* GeO<sub>2</sub> on (001)-oriented Ge, Ge atom (bonded to 3 Ge at 2.49 to 2.50 Å; 3.9 Å from the defect's centre; 0.6 Å into the Ge from the interface) at interstitial H (charge -1; 2.6 Å into the amorphous GeO2 from the interface) in a stack: r²SCAN ΔSCF on HSE06 geometries (remark: atoms' shifts narrowly missed their lab check; one small model of the interface; atoms move off their sites; the H stays a proton, with its electrons on the stack's own atoms) change in the same atom's Ge 2p binding energy on introducing the defect -1.65 eV
* reaction SiF* + H* → HF* + Si* on Si-terminated HfSi(210) (axes b < c < a): optB88-vdW//rev-vdW-DF2 (remark: not checked against measurements) reaction energy relative to isolated adsorbed species, without coadsorbate interactions 0.87 eV
* interstitial C near the SiO<sub>2</sub> interfaces with the +c and −c polar faces of 4H-SiC (interface model 3), 4.8 Å into the amorphous SiO2 from interface 1, the Si face, (0001), of 4H-SiC against SiO2, bonded to 1 O + 1 Si at charge +2, bonded to 1 O + 2 Si at charge -2: HISS (remark: one site in one model; a metastable level in HSE06; includes a wider rearrangement of the stack; the defect moves or rebonds away from this site; its depth differs with its charge; the same calculation in HSE06 missed its lab check) E<sub>t</sub> − E<sub>v</sub> (+2/+1), 4H-SiC 1.20 eV, E<sub>t</sub> − E<sub>v</sub> (+1/0), 4H-SiC 0.16 eV
* amorphous In-Ga oxide (In:Ga = 2:1), In atom (bonded to 6 O at 2.10 to 2.31 Å), defect-free, quenched sample 8: r²SCAN with semicore states (remark: such values missed their lab check, which had only other elements; a learned potential made the glass) indium-115 quadrupolar coupling C_Q -161 MHz
* non-crystalline Si<sub>4</sub>O<sub>5</sub>N<sub>2</sub>, reaction Si-N + HCl → Si-Cl + H-N of one molecule with one Si-N bond, at one 1.75 Å bond picked for a low transition state, with the attacked Si bonded to 2 O and 2 N, and the leaving N to 3 Si at angles of 115° and 129° to the bond: r²SCAN on r²SCAN+rVV10 geometries (remark: barely checked against measurements; a learned potential made the glass; probably about 0.2 eV too low, to judge by coupled cluster on molecules; the attacked bond doesn't fully break) ΔE‡ (relative to the separated gas molecule and glass) 0.33 eV, activation energy E<sub>a</sub> from the lowest-energy pre-reaction state at the bond 0.54 eV
* the reaction CH3CH2OH* → CH3CH2O* + H* on Ru(0001) precovered with 2.9 PF3 per nm², 1.02 nm² cell: harmonic transition-state theory on RPBE//rev-vdW-DF2 (remark: any barrier to entering the layer is left out) log10 of the reactive sticking coefficient at 300 °C, neglecting site blocking by the layer -9.9
* isolated Co adatom on 2 ML of pseudomorphic Cu on Rh(111): transition-state theory on r²SCAN+rVV10 with PBEsol's prefactor (remark: not checked against measurements; the program warned about an electronic state; the slab's magnetism may be an artefact; the added element's arrangement is assumed; only a scale, as the barrier is under 3 kT) surface-diffusion hop rate per path, lowest-barrier direction, 25 °C 1.6e+12 s⁻¹, surface-diffusion hop rate per path, lowest-barrier direction, 100 °C 1.8e+12 s⁻¹, surface-diffusion hop rate per path, lowest-barrier direction, 250 °C 2.1e+12 s⁻¹, surface-diffusion hop rate per path, lowest-barrier direction, 400 °C 2.3e+12 s⁻¹
* bare Fe(100), recoil ejection of Fe from the surface, kick along the outward normal to the Fe atom, which has 9 Fe-Fe bonds to the surface and is outermost, 0.65 nm² cell at 0 K, one trajectory after a recoil of 5.865 eV: r²SCAN molecular dynamics magnetisation integrated within the Fe's atomic spheres at t = 13.22 fs 3.33 μ_B, magnetisation integrated within the Fe's atomic spheres at t = 24.24 fs 3.43 μ_B, magnetisation integrated within the Fe's atomic spheres at t = 39.38 fs 3.46 μ_B, magnetisation integrated within the Fe's atomic spheres at t = 54.33 fs 3.49 μ_B, magnetisation integrated within the Fe's atomic spheres at t = 76.26 fs 3.55 μ_B, magnetisation integrated within the Fe's atomic spheres at t = 103.95 fs 3.60 μ_B
* clean tantalum (110) surface, ordered monolayer of the alcohol C8H18O (R-OH → RO* + ½ H2, R = octyl), 4.35 molecules per nm², 1 per cell: r²SCAN+rVV10 on rev-vdW-DF2 geometries (remark: not checked against measurements) monolayer formation energy per molecule from the uncoated substrate and the vapor (negative values favorable) -2.98 eV, work function of the surface without the monolayer 5.01 eV
* PbZrO<sub>3</sub> (lead(II) zirconate) (space group Pbam), Cr at the Pb position, on the 4g site with 4 O neighbours at a mean 2.50 Å: r²SCAN with HSE06 band edges (remark: this method missed its lab check on levels) ZPL for capture of a valence-band hole (initial charge state 0) 2.45 eV, relaxation energy E<sub>rel</sub> (hole capture, initial charge 0) 1.73 eV
* 3C-carborundum, vanadium at the Si position, in its lowest form at each charge: DD-r²SCAN (remark: not checked against measurements) ε(+1/0) − E<sub>v</sub> 1.32 eV, linear pressure coefficient of ε(+1/0) − E<sub>VBM</sub> 12 meV/GPa, linear pressure coefficient of E<sub>CBM</sub> − ε(+1/0) -14 meV/GPa
* wurtzite zinc monoxide, Li at the Zn position paired with Ag at the Zn position, charge 0, spin 1, about Cs symmetry, nucleus: Li with 4 O at 1.94 to 2.05 Å, part of the defect, 3.36 Å from the atom with the most spin: HSE06 smallest-magnitude principal component of the ⁷Li HFC tensor -1.16 MHz, intermediate-magnitude principal component of the ⁷Li HFC tensor 1.21 MHz, ⁷Li principal hyperfine coupling constant of largest magnitude -1.99 MHz
* antiferrodistortive strontium titanium trioxide, Re at the Ti position, charge +2, spin 1/2, about C1 symmetry, nucleus: O with 1 Re at 1.95 Å, 1 Ti at 2.02 Å and 2 Sr at 2.72 to 2.74 Å, 1.95 Å from the atom with the most spin: DD-PBE0 on HSE06 geometries (remark: some of the distortion may be the host's own) ¹⁷O isotropic hyperfine coupling constant -1.88 MHz, A<sub>dip</sub>(¹⁷O) (A∥ = A<sub>iso</sub> + 2A_dip) -10.5 MHz, ¹⁷O nuclear quadrupole coupling e²Qq/h -2.87 MHz, N↑ − N↓ in the atom's Voronoi cell 0.070 electrons
* amorphous Al<sub>2</sub>O<sub>3</sub> surface bearing 7.2 OH groups per nm², reaction O-H* + TiCl4 → O-TiCl3* + HCl (first ligand exchange), 1.11 nm² cell: r²SCAN+rVV10 (remark: one patch of a glass that a learned potential made) change in zero-point energy on adsorption, before reaction 0.06 eV
* the reaction CH3CN* → CH2CN* + H* on Ni/Si-terminated NiSi(010) (axes b < a < c): RPBE//rev-vdW-DF2 E<sub>a</sub> from the adsorbed reactant 1.40 eV, E<sub>TS</sub> − E(gas-phase reactant) 0.40 eV
* atomic O on the Si-terminated ZrSi2(021) surface, axes c < a < b, the most weakly bound atom of an adsorbed layer of 4.9 O atoms/nm² (3 per cell), with the others left on the surface, most stable site: rev-vdW-DF2 largest shift in a host atom's position caused by all oxygen atoms in the cell 0.35 angstrom, energy cost of the host-lattice distortion caused by all O atoms in the cell together 0.97 eV
* Ru at the bcc Mo Σ5(001) twist boundary, substituting for Mo, 2.01 solute atoms per nm²: PBEsol + Landauer transport (remark: the same calculation in r2SCAN missed its lab check on pure metals' clean boundaries; may not be converged) impurity-induced excess boundary resistance (resistance × area) 0.070 fΩ m², resistance–area product (RA) 1.14 fΩ m², R̄ 59.2 %, Landauer conductance per unit area 0.5194 ×10¹⁵ S/m²
* gaseous RuO(HCOO)F3: PW6B95-D3(BJ)//ωB97X-D3(BJ) spin-state energy of the triplet with respect to the singlet 30.6 kJ/mol
* Ta<sub>4</sub>N<sub>3</sub> (space group I4/mmm), Sn at the N position, vacancy-ordered rock-salt structure, the lowest of the inequivalent sites: r2SCAN (remark: not checked against measurements; the ideal crystal is unstable in this method) defect formation energy of dissolved Sn, chemical potentials set by bulk Sn and N<sub>2</sub> 10.50 eV
* clean (110) InP, reaction In(CH3)3(g) → In(CH3)2* + CH3* (dissociative adsorption; In(CH3)2 goes to the P atom and CH3 to the In atom) at two top atoms that face each other across a trough (bare In and bare P), 1.47 nm² cell: r²SCAN+rVV10 (remark: this method missed its lab check on barriers; a barrierless path may exist; a higher saddle may lie on the way; a lower path may exist; the saddle covers only a later part of the step; the saddle covers only part of the step; the saddle may be that of another motion) activation energy of the backward reaction 0.07 eV
* amorphous Ga<sub>2</sub>O<sub>3</sub> (a-Ga<sub>2</sub>O<sub>3</sub>), Ga atom (neighbours O at 1.79, 1.88 and 1.88 Å; H at 1.62 Å; nearest metal Ga at 3.09 Å; 1.62 Å from the defect) at an O vacancy holding one H (charge +1; as H on metal; the missing O was bonded to 3 Ga; nearest metals Ga at 1.9 Å, Ga at 2.0 Å, Ga at 2.4 Å, Ga at 2.8 Å and Ga at 3.6 Å): r2SCAN (remark: not checked against measurements; a learned potential made the glass; without the cell's charged background, about 0.2 eV higher per unit of positive charge; with the core hole its sign may differ) initial-state Ga 1s core-level binding energy shift relative to the Ga average in the defect-free film 0.31 eV, initial-state chemical shift of the Ga 1s XPS binding energy from the same atom's defect-free value 0.40 eV
* gas-phase ligand-exchange reaction ReF<sub>6</sub> + BCl<sub>3</sub> → ReClF<sub>5</sub> + BCl<sub>2</sub>F: transition-state theory with Eckart tunneling on PW6B95-D3(BJ)//ωB97X-D3(BJ) (remark: not checked against measurements; strong spin-orbit coupling is left out) decadic logarithm of the reaction rate constant in cm³ per molecule per second at 100 °C in the high-pressure limit -26.5, decadic logarithm of the reaction rate constant in cm³ per molecule per second at 200 °C in the high-pressure limit -24.0, decadic logarithm of the reaction rate constant in cm³ per molecule per second at 300 °C in the high-pressure limit -22.3, decadic logarithm of the reaction rate constant in cm³ per molecule per second at 400 °C in the high-pressure limit -21.1
* reaction Al(CH3CH(CH2)CH3)3(g) + Ru(CO)5(g) → RuAl(s) + 3 CH3C(CH2)CH3(g) + 5 CO(g) + 3/2 H2(g): optB88-vdW//rev-vdW-DF2 (remark: this method missed its lab check, putting depositions too far uphill) electronic contribution to the reaction energy 4.26 eV, ΔG<sub>rxn</sub> (200 °C, each gas at 1 bar) -1.53 eV, ΔG<sub>rxn</sub> (300 °C, each gas at 1 bar) -2.59 eV, ΔG<sub>rxn</sub> (400 °C, each gas at 1 bar) -3.64 eV
* rutile SnO2 (space group P42/mnm), In on Sn's site next to Nb on Sn's site, charge +1, spin 1/2, about Cs symmetry, nucleus: Sn with 6 O at 1.99 to 2.16 Å, 2.16 Å from the atom with the most spin: DD-PBE0 on HSE06 geometries N↑ − N↓ in the atom's Voronoi cell -0.006 electrons